DFT results

Q: What does r2SCAN give for orthorhombic La2HfO5 (lanthanum hafnium oxide) (Pnma)?
A: The vibrational free energy (50 K) is 53 meV/atom, the vibrational free energy (100 K) is 51 meV/atom, the vibrational free energy (200 K) is 38 meV/atom, the vibrational free energy (298 K) is 17 meV/atom, the vibrational free energy (600 K) is -86 meV/atom and the vibrational free energy (1000 K) is -280 meV/atom.

Task: estimate the r2SCAN result for Ag2RhF5 (Cmcm) (remark: without LO-TO splitting).
Answer: top optical phonon 572 cm⁻¹

Task: estimate the r2SCAN + spin-orbit coupling result for holes in CuTe2Br (P21/c) (remark: The undoped crystal's own electrons and holes change the coefficient by 10 μV/K or more up to 10¹⁸ per cm³ at 600 K and up to 10²⁰ at 900 K, and the second set's often at heavier doping and lower temperature too. Those values, of which some even have their sign reversed, hang on the gap, and on giving electrons and holes the same relaxation time. r2SCAN usually makes a gap too narrow. HSE06 gives these bands a gap of 1.25 eV).
Answer: Seebeck coefficient at 300 K (doping 1e+18 per cm³) 671 μV/K, Seebeck coefficient at 300 K (doping 1e+19 per cm³) 473 μV/K, Seebeck coefficient at 300 K (doping 1e+20 per cm³) 278 μV/K and Seebeck coefficient at 300 K (doping 1e+21 per cm³) 102 μV/K

Task: estimate the r2SCAN result for tetragonal CdMgP4Si2 (I-4).
Answer: isochoric specific heat at 298 K 0.528 J/(g K)

Task: estimate the r2SCAN + spin-orbit coupling result for electron transport in tetragonal Cd2GeP4Sn (I-4).
Answer: highest power factor over relaxation time (300 K) 2.8 ×10¹⁰ W/(m K² s), highest power factor over relaxation time (600 K) 17 ×10¹⁰ W/(m K² s) and highest power factor over relaxation time (900 K) 43 ×10¹⁰ W/(m K² s)

Q: What does r2SCAN+U give for orthorhombic vanadium(IV) oxide (VO2) (Pbca) (at T = 600 K) (remark: These force constants put the top of the spectrum at 813 cm⁻¹, where frozen waves give 856, so the fit is doubtful)?
A: The frequency below which heat is carried in 100 nm grains (50%) is 123 cm-1 and the frequency below which heat is carried in 100 nm grains (90%) is 301 cm-1.

Q: What does r2SCAN give for La4O4S3 (Amm2)?
A: The elastic constant (C44) is 45.6 GPa, the elastic constant (C55) is 17.5 GPa and the elastic constant (C66) is 49.3 GPa.

Q: What does r2SCAN give for rhombohedral strontium monouranate?
A: The volume is 14 Å³ per atom.